| Compound | Symmetry | System | Method | Result |
|---|---|---|---|---|
| Sc3Zn2CdGa3O12 | Cm | -3% uniaxial strain along [010], other dimensions held | PBEsol | mean distance to the nearest neighbour 1.959 Å; shortest distance from Zn to its first shell of neighbours 1.921 Å; longest distance from Zn to its first shell of neighbours 1.958 Å |
| ordered AlSe0.75S0.25 | P3m1 | fixed Ga4Se3S cell | PBE+D3(BJ) | mean distance to the nearest neighbour 2.432 Å; mean distance from the Al site to its 4 nearest neighbours 2.464 Å |
| Pt3Zn3Ga2 | Pmm2 | fixed Pt3Cd3Ga2 cell | PBEsol | mean distance to the nearest neighbour 2.676 Å; mean distance from the Zn site to its 12 nearest neighbours 2.908 Å |
| V3S2 | R32 | fixed Ni3S2 cell | PBE | mean distance to the nearest neighbour 2.194 Å; mean distance from the V site to its 8 nearest neighbours 2.445 Å |